1. Cd1 Mn1 S2 (Cm, #8): AM05 m$_{e}$* 1.87 m0
2. Cd1 Hg1 S1 Te1 (R3m, #160), sheared by +0.75% between the [1-100] and [0001] axes: PET-OMat-S (machine-learned potential) elastic strain energy 0.043 meV atom⁻¹, shear stress component 0.061 GPa
3. Br4 Mg1 Zn1, two-dimensional crystal, cell parameters taken from MgCdBr$_{4}$: PBEsol electron affinity 3.84 eV
4. Hf1 Se8 Zr3 (Pmmm, #47): PBE (remark: doubtful) D(E) averaged from about 0.4 eV below to about 0.4 eV above E$_{F}$ 0.392 states/eV per atom
5. Nb1 Se4 W1 (Cm, #8): GFN1-xTB (tight binding) theoretical band gap 0.00 eV
6. NbMoAl4 (F222): PBE E$_{form}$ -0.17 eV atom⁻¹
7. Al1 As3 Ga4 P2 (R3m, #160), -1.5% biaxial strain parallel to (0001): PBEsol volume 21.2 Å3/atom
8. Br1 Cs2 I5 Sn1 (I4mm, #107): PBE m$_{e}$* 0.28 m0
9. Na6 O8 Si1 W1 (P2, #3): r2SCAN0 theoretical smallest direct gap 5.573 eV
10. Al2 Ga1 In2 N5 (R3m, #160): PET-OMat-S (machine-learned potential) arithmetic mean of the Voigt and Reuss shear moduli 84.04 GPa, modulus of elasticity (Hill average) 212.5 GPa, C$_{11}$ 274.5 GPa, C$_{12}$ 87.05 GPa, C$_{13}$ 73.43 GPa, C$_{33}$ 340.0 GPa
11. As3 Ga4 P1 (Pmm2, #25): GFN1-xTB (tight binding) (remark: without LO-TO splitting) highest optical phonon frequency at Γ 304 cm^-1
12. Hf2 La1 O8 Ta1 (I-4, #82), cell parameters taken from LuHf$_{2}$TaO$_{8}$: PBE (remark: doubtful) m$_{e}$* 1.92 m0
13. Hf1 S2 Se2 Ti1, two-dimensional crystal: PBE (remark: doubtful) electron affinity 5.51 eV
14. NiAs-type MnSe (P63/mmc), -1% biaxial strain in the (0001) plane: LDA (remark: without LO-TO splitting) highest optical phonon frequency at Γ 201 cm^-1
15. Cu1 O1, two-dimensional crystal, uniaxially strained in-plane by +2.4%, normal to a shortest lattice vector: PBEsol WF 5.08 eV
16. Co3 S1 Se1 Si2 (R3m, #160): LDA (remark: doubtful: it includes the strain energy of another functional's geometry) E$_{form}$ -0.28 eV atom⁻¹